crystal, symmetry, system, theory, remark, formation energy from the elements [eV atom⁻¹]
orthorhombic In5Lu3, No. 65, -, r²SCAN+SOC, -, -0.47
CoNi4Cu3, Cmmm, -, PBEsol, -, 0.06
KNaSrCaBr6, R3, -, PBEsol, -, -2.04
CdZn3S3Se, Pmm2, -, PET-OMAD-S (machine-learned potential), -, -0.73
tetragonal Ag2YSi2, No. 139, -, BLYP, -, -0.27
orthorhombic Rh5Fe2Si, No. 55, -, optB88-vdW, doubtful: it includes the strain energy of another functional's geometry, -0.24
CsRbLa2O4, P-6m2, -, MACE-MPA-0 (machine-learned potential), -, -2.73
monoclinic SnNbHfS6, No. 8, -, rev-vdW-DF2, -, -1.09
monoclinic Sr2GeTe4, No. 11, -, PET-OMat-S (machine-learned potential), -, -0.94
La3CuTiS7, P63, -, PBEsol, -, -1.81
orthorhombic Zr2BN, No. 63, -, RPA@r²SCAN, -, -1.32
tetragonal ErPS4, No. 141, -, MACE-MPA-0 (machine-learned potential), -, -0.94
FeMn2PtNi4, Pmmm, -, r²SCAN, not the ground state, -0.25
triclinic PdHf2S6, No. 2, -, SevenNet-0+D3(BJ) (machine-learned potential), doubtful: it relaxed to a cell whose proportions differ from the given one's by over 8%, -1.18
cubic AlPtNiTi, No. 216, -, SevenNet-0 (machine-learned potential), doubtful: it relaxed to a cell whose proportions differ from the given one's by over 8%, -0.88
tetragonal Al4Ru5Nb, No. 123, -, HSE06, -, -0.82
tetragonal In2Ti6N, No. 123, -, PBEsol, -, -0.63
Ti3Ni4Ge4, Immm, -, PBEsol, -, -0.64
trigonal TiLiNaF6, No. 149, -, PBEsol, -, -3.22
tetragonal InSc5N6, No. 123, -, LDA, doubtful: it includes the strain energy of another functional's geometry, -1.89
HfSn2ZrSe8, P3m1, -, rev-vdW-DF2, -, -0.84
triclinic C18H15BrF3NO, No. 1, -, SevenNet-l3i5+D3(BJ) (machine-learned potential), -, -0.29
Cs2Na2ZrSe4, C222, -, optB88-vdW, -, -1.46
NaBi2TaO6, R3, R3 order with 50% unlike pairs, r²SCAN, -, -2.05
Hf3Ru4Zn, R-3m, -, PBEsol, -, -0.57
cubic GaPtTiLi, No. 215, -, PBEsol, -, -0.57
tetragonal Ru4NbGe3, No. 139, -, r²SCAN, -, -0.27
ScYAl2O6, P-3m1, -, r²SCAN, -, -3.58
rhombohedral Sn4ZnNi2, No. 166, -, LAK, doubtful: it includes the strain energy of another functional's geometry, 0.02
trigonal GeGaBiSe, No. 156, -, SCAN, doubtful: it includes the strain energy of another functional's geometry, -0.17
dolomite-type MgCdC2O6, -, -, PBEsol, -, -1.78
tetragonal Zn2Ag5Mg, No. 139, -, RPA@r²SCAN, -, -0.08